Computed values

rev-vdW-DF2 gives clinopyroxene MgGeO$_{3}$ (#15) (at 4.5 GPa) an electron band mass of 0.35 m_0.

DFT (PBEsol) predicts that SiAl$_{2}$ (#180) has a mass per unit volume of 2.917 g/cc, a mean distance to the closest neighbouring atom of 2.723 Å, a lattice parameter a of 4.752 Å, a lattice constant c of 7.165 Å and a mean bond length between the Si site and its 10 nearest neighbours of 2.746 Å.

vdW-DF gives SnMgO$_{3}$ (#99) (constrained to the MgGeO$_{3}$ lattice) an electron band mass of 0.27 m_0.

PET-OMat-S (machine-learned potential) gives ZnYSi (#189) a VRH shear modulus G of 35.25 GPa, a Young's modulus (Voigt–Reuss–Hill average) of 92.36 GPa, a C11 of 114.3 GPa, a C12 of 72.02 GPa, a C13 of 58.46 GPa and a C33 of 123.5 GPa.

r2SCAN meta-GGA predicts that ZnSiO$_{3}$ (#155) has a computed VBM–CBM gap of 3.96 eV.

DFT (PBE) gives Sn$_{2}$AuCu$_{5}$ (#38) a formation energy from the elements of 0.02 eV/atom.

LDA+SOC predicts that WTaSe$_{4}$ (#187) (biaxial ε$_{∥}$ = +1.5%, (0001) plane) has an electronic density of states near the Fermi level (within about 0.2 eV) of 0.416 states/eV per atom.

DFT (PBEsol) gives Nb$_{2}$Ta$_{2}$AsP$_{3}$ (#25) (uniaxial [100] strain of -2.4%) a strain energy E$_{s}$ of 7.412 meV/atom and a uniaxial stress σ (positive in tension) of -6.210 GPa.

As measured, CdTe (F-43m) has a hole mass of 0.66 m_e (zincblende). GLLB-SC gives zinc-blende CdTe a hole effective mass (harmonic mean over directions) of 0.198 m_0.

HSE06@PBE predicts that AlGa$_{2}$P$_{2}$As (#156) (+2% [1$\bar{1}$00] uniaxial strain, lateral dimensions fixed) has a computed VBM–CBM gap of 2.10 eV.

HSE06 hybrid DFT gives a sheet of HfSSe (remark: doubtful) an E$_{vac}$ − E$_{CBM}$ of 4.79 eV.

RPBE predicts that a sheet of SnCuO$_{2}$ (biaxial strain ε$_{∥}$ = +1.6%) (remark: without LO-TO splitting) has a maximum zone-center phonon frequency (no LO-TO splitting) of 458 cm⁻¹.